Q: What does r2SCAN+D3(BJ) give for a substitutional Pt impurity at the Ti site (PtTi) in monoclinic TiRuO3 (P2_1/m) (1-in-8 replacement)?
A: The computed maximum bandgap in the neighbourhood of the Fermi energy is 0.357 eV and the computed highest occupied to lowest unoccupied eigenvalue gap is 0.323 eV.

Task: estimate the HSE06 result for the (100) surface of Cu3Sn (I4/mmm) (9.6 Å film).
Answer: computed band-gap energy 0.00 eV
Measurements on bulk Cu3Sn (phase not stated) find a band gap of 0 eV (a metal, no gap).

Q: What does PBEsol+DMFT give for a substitutional Ta impurity at the Nb site (TaNb) (4-fold site) in tetragonal SrNb5O8 (P4/m) (1-in-10 replacement)?
A: The largest persistent d-electron local moment in the paramagnet is 0.061 μ_B and the maximum short-time (τ = 0) d-shell moment is 1.540 μ_B.

Q: What does MACE-MPA-0 (machine-learned potential) give for triclinic Ca3SiO4Br2 (P-1)?
A: The min. optical phonon freq. at Γ (imag. as negative) is 58.99 cm-1.

Q: What does PBEsol give for a substitutional Pb impurity at the Nb site (PbNb) in beta-Nb2C (1-in-18 replacement)?
A: The density of states within about 0.4 eV of the Fermi energy is 0.483 states/eV per atom.

Q: What does r2SCAN+D3(BJ)-ATM give for hexagonal ScAg3Zn2(10-10) (P6_3/mmc) (film thickness 3.9 Å)?
A: The computed band-gap energy is 0.00 eV.

Q: What does HSE06 give for the (100) surface of SrMg2Rh2 (P4/mbm) (3.9 Å film) (remark: doubtful: it includes the strain energy of another functional's geometry)?
A: The surface energy is 1.13 J/m².

Task: estimate the N12 result for triclinic Ag7Al3(001) (P-1) (film thickness 14.0 Å).
Answer: density of states within about 0.2 eV of the Fermi energy 0.340 states/eV per atom

Task: estimate the HSE06 result for tetragonal Ti2TaFe(110) (P4/mmm) (film thickness 12.6 Å).
Answer: work function φ 4.35 eV

Q: What does r2SCAN+D3(BJ) give for As substituting for S (next to 3 Nb) in NbMoS2Se2 (Imm2) (1 in 8)?
A: The a is 3.320 angstrom, the lattice parameter b is 25.34 angstrom, the lattice parameter c is 5.734 angstrom, the average bond length at the dopant site (3 nearest neighbors) is 2.593 angstrom and the relative change in mean atomic volume is 0.457 %.

Task: estimate the r2SCAN result for Heusler MgNi2Sb.
Answer: a 6.111 angstrom, ρ 7.667 g/cm3, average distance from each atom to its closest neighbor 2.646 angstrom and shortest nearest-neighbor distance 2.646 angstrom
As measured, it has a = 6.06 Å (Cu2AlMn type (L21)).

Task: estimate the PBEsol result for hexagonal UHg2(10-10) (P6/mmm) (film thickness 4.4 Å).
Answer: net magnetization 1.31 μ_B/atom